Task: estimate the PBEsol result for the (110) surface of tetragonal TaTiRu₂ intermetallic (P4/mmm, no. 123) (6.6 Å thick film).
Answer: density of states within about 0.2 eV of the Fermi level 0.786 states/eV per atom

Task: estimate the LDA result for the (100) surface of t-hafnium dioxide (8.8 Å thick film).
Answer: electron affinity 2.13 eV
Experimentally, HfO2 (phase not stated) has an electron affinity of 2.5 eV.